DFT results

CH3(ads) on Rh(100), supercell area of 1.16 nm² by optB88-vdW//rev-vdW-DF2 (remark: the surface itself rearranges; at best metastable in rev-vdW-DF2; a forced packing, past saturation) => mean energy of adsorption per adsorbed species at 13.8 nm⁻² (more negative = stronger binding, zero = unbound) -1.02 eV
N vacancy near the heterointerface of Al0.25Ga0.75N grown pseudomorphically on GaN(0001), 6.2 Å into the GaN from interface 2, the N face, (000-1), of GaN against Al0.25Ga0.75N, total charge +2, reaction: H in the N vacancy → the vacancy + H on a nearby anion by r²SCAN (remark: one path at one site in one model; not checked against measurements) => activation energy of the forward reaction 2.30 eV
near-interface V_O at Ge(001)/GeO2, interface model 2, 1.5 Å into the Ge from interface 1, total charge +1, reaction: Ge-H-Ge → Ge-Ge + H on a nearby anion by HSE06 + transition-state theory with a kT/h prefactor (remark: one path at one site in one model; the products have a lower arrangement; not checked against measurements) => log10 k_−1 (k_−1 in s⁻¹, reverse step, ZPE-corrected) at 125 °C -4.2, log10 k_−1 (k_−1 in s⁻¹, reverse step, ZPE-corrected) at 400 °C 3.0
amorphous phase of In-Ga-Zn-O with 3:2:1 cation stoichiometry, O atom (bonded to 2 In, 1 Ga and 1 Zn; 3.15 Å from the defect) at interstitial H (charge -1; as H on metal; nearest metals In at 1.8 Å, In at 1.9 Å, Zn at 3.0 Å, In at 3.2 Å and Ga at 3.2 Å) by r²SCAN (remark: such values missed their lab check; a learned potential made the glass; usually not the lowest form at this charge; includes a lasting rearrangement of the glass) => ¹⁷O quadrupole coupling C_Q (eQV_zz/h) -2.15 MHz, quadrupole asymmetry parameter η 0.87
oxygen vacancy near the Al2O3/GaN(0001) interface, Al2O3/GaN interface #1 (Ga-polar, (0001)), 4.8 Å on the amorphous Al2O3 side by HSE (remark: one site in one model; includes a wider rearrangement of the stack; the defect moves or rebonds away from this site; a lower structure may be missing; this method missed its lab check) => E_t − E_v (+2/0), GaN 2.96 eV
gas-phase reaction NbF5 + CH3CH2OH → Nb(CH3CH2O)F4 + HF by ωB97X-D3(BJ) => singlet TS entropy relative to isolated reactants (T = 298 K, p = 1 bar) -166.6 J/(mol K), ΔZPVE from the separated reactants to the singlet TS -2.9 kJ/mol
c-In2O3, (Ti(In) + Zn(In)) complex, charge +1, spin 1/2, on the In site with 6 O at a mean 2.19 Å and the In site with 6 O at a mean 2.19 Å, about C1 symmetry, nucleus: Ti with 6 O at 1.88 to 2.16 Å, part of the defect, 5.7 Å from the atom with the most spin by DD-PBE0 on HSE06 geometries (remark: not checked against measurements; a lower, rearranged state exists) => ⁴⁷Ti quadrupolar coupling constant -23.5 MHz
H3PO4-mediated In–N bond scission in the InN model cluster In(OH)F(H2O)-NHIn(OH)2(H2O) in water, 3 added explicit waters, c(etchant) = 1 mol/L, via initial addition of the new group to the metal by LC-ωPBE-D3(BJ)/SMD//B3LYP-D4 (remark: this method missed its lab check; includes the metal's uptake of water; the metal may hold too few waters; forms with a further bridge, which can be much lower, were left out) => relative Gibbs energy of the pre-reactive complex (25 °C, separated reactants as zero) -76.9 kJ/mol, first transition-state free energy referenced to the reactants at infinite separation (indium–oxygen bond formation, 25 °C) -51.7 kJ/mol, intermediate free energy referenced to the free reactants (bond not yet broken, entering group other than water bonded to the metal, 25 °C) -91.7 kJ/mol, ΔG‡ of the second TS (In–N scission with H transfer, 25 °C) measured from the separated reactants -15.9 kJ/mol, Gibbs free energy of the product complex relative to the separated reactants at 25 °C -113.2 kJ/mol
pristine gold (111) substrate, Mo atom (in Cl4Mo; bonded to 4 Cl, and to 2 Au of the surface) of the adsorbed product of the step MoCl5 → MoCl4* + Cl*, at a coverage of 0.86/nm² by PBEsol ΔSCF on r2SCAN+rVV10 geometries (remark: its lab check passed, but had no case like this; the real surface's full reconstruction is left out; its calibration, in a metal, may not carry over; the product may have lower forms; about the mean of a spin-split line; less sure for a transition metal in a compound) => binding energy of the Mo 3d5/2 photoemission line (zero at the Fermi level, calibrated using one measured line) 228.48 eV
TiSi in Pnma, no. 62, S(i) diffusion, S surrounded by 2 Si and 3 Ti at the rate-determining saddle point for three-dimensional diffusion by r²SCAN => energy ħω of the lower of the two S modes transverse to the diffusion path (frozen lattice) 48 meV, higher S vibrational frequency ħω normal to the jump path in a rigid host lattice 61 meV
TiN in Fm-3m, no. 225, (111) facet (Ti termination), without surface reconstruction by LDA on rescaled PBEsol geometries (remark: not checked against measurements) => surface energy per unit area (chemical potentials midway between the pure elements' limits) 4.24 J/m^2
InGaZnO4 (amorphous, OH coverage 6.9 nm⁻²), reaction OH* + AcOH → OAc* + H2O (surface group's replacement), cell area 1.16 nm² by HSE06-D3(BJ)//r2SCAN+rVV10 (remark: not checked against measurements; one patch of a glass that a learned potential made) => adsorption energy E_ads of the reactant (negative = exothermic) -1.23 eV, overall reaction energy ΔE (isolated reactants → isolated products) -0.54 eV, reaction energy from separated reactants to separated products at the most favorable site found -0.56 eV, reaction energy from isolated reactants to adsorbed products (before desorption) -1.18 eV, desorption energy of the gas-phase product 0.64 eV